Computed values

With TM, we obtain for intermetallic PdAu2AgIn in P3m1 (remark: doubtful: it includes the strain energy of another functional's geometry) a formation energy of -0.07 eV atom⁻¹.

Calculations on Zn2CdSSe2 in Cm with r2SCAN meta-GGA yield a shortest bond length from Cd to its first coordination sphere of 2.548 Å and a distance from cadmium to the furthest atom in its first coordination sphere of 2.647 Å.

Calculations on intermetallic HgAl2 in Fm-3m with r2SCAN meta-GGA yield a formation energy of 0.13 eV atom⁻¹.

With HSE06 hybrid DFT, we obtain for K3RbI4Br2Cl2 in P1 a computed energy gap of 2.92 eV.

Calculations on Zr4N3O in Cmmm with HSE06 hybrid DFT yield a formation energy of -2.01 eV atom⁻¹.

With r2SCAN meta-GGA, we obtain for Al2ZrO5 in Cmcm a lowest q = 0 optical phonon frequency ν_opt (minus sign if imaginary) of -55.17 1/cm, a ⟨ε∞⟩ of 3.441 and a polarization-averaged long-wavelength refractive index of 1.855.

With DFT (PBEsol), we obtain for WC-type tantalum carbide in P-6m2 (shear strain of +2.25% between the [11-20] and [1-100] directions) a lowest q = 0 optical phonon frequency ν_opt (minus sign if imaginary) of 502.8 1/cm.

Calculations on ordered Cs0.5Rb0.5H in R3m with PBEsol+D4 yield a directional harmonic mean hole mass ⟨1/mh*⟩⁻¹ of 0.677 m0, a Voigt–Reuss–Hill shear modulus of 7.93 GPa, a VRH Young's modulus of 19.51 GPa, an elastic stiffness constant C11 of 21.41 GPa and an elastic stiffness constant C12 of 8.41 GPa.

With rev-vdW-DF2, we obtain for InHBrI in R3m a D(E) averaged from about 0.2 eV below to about 0.2 eV above EF of 0.552 states/eV per atom and an avg. Fermi velocity vF of 3.662 10⁵ m/s.

Calculations on scandium nickel arsenide (ScNiAs) in F-43m (biaxially strained by -1% in the (001) plane) with r²SCAN0 yield a computed direct band gap of 2.220 eV.

With DFT (PBEsol), we obtain for MgRbH2F in P4/mmm (+0.75% strain applied along the [110] axis) a computed direct band gap of 3.619 eV.

With optB86b-vdW, we obtain for AuNi2Zn in I-4m2 a volume per atom of 13.0 A^3/atom.

Calculations on yttrium zinc antimonide (YZn3Sb3) in P63/mmc with HSE06 hybrid DFT yield a volume per atom of 26.5 A^3/atom.

Calculations on BiRhI6 in C2 (-2.25% uniaxial strain along [100]) with r²SCAN+rVV10 yield a computed energy gap of 1.20 eV.

Calculations on Si3C2 in Cm (+1.6% biaxial strain in the (001) plane) with DFT-LDA yield a D(E) averaged from about 0.2 eV below to about 0.2 eV above EF of 0.161 states/eV per atom.

Calculations on Ca3S2Te in P-3m1 with DFT (PBEsol) (remark: without LO-TO splitting) yield a maximum zone-center phonon frequency (no LO-TO splitting) of 290 1/cm.

Calculations on niobium carbide (Nb3C2) in R-3c (lattice parameters set to Zr3C2 values) with DFT (PBEsol) (remark: doubtful) yield a basal-plane ρe-ph at 300 K of 145.4 μΩ cm, a phonon-limited resistivity along the c axis at 300 K of 67.35 μΩ cm, an EPC constant λ of 1.145 and an electron mean free path λ (300 K) of 1.454 nm.

With HSE06 hybrid DFT, we obtain for potassium tin sulfide (KSnS3) in P-1 (biaxially strained by -1.5% in the (001) plane) a computed energy gap of 2.43 eV.

Calculations on SrZrO2Se in P4mm with DFT (PBEsol) yield a volume per atom of 19.1 A^3/atom.

With DFT-LDA, we obtain for intermetallic Zr2PdPt3Al2 in P3m1 a D(E) averaged from about 0.2 eV below to about 0.2 eV above EF of 0.590 states/eV per atom.

Calculations on Sc2Pt3Al in R-3m with r²SCAN+D3(BJ) yield a computed energy gap of 0.00 eV.

With SevenNet-l3i5 (machine-learned potential), we obtain for intermetallic La2Ru3Mn in R-3m a formation energy of -0.15 eV atom⁻¹.

With vdW-DF3-opt2, we obtain for intermetallic BaMg in Pmma a D(E) averaged from about 0.4 eV below to about 0.4 eV above EF of 0.999 states/eV per atom.

With DFT (PBEsol), we obtain for In6Cd2Sr2O12Te in Fmm2 (remark: doubtful) a directional harmonic mean hole mass ⟨1/mh*⟩⁻¹ of 6.914 m0.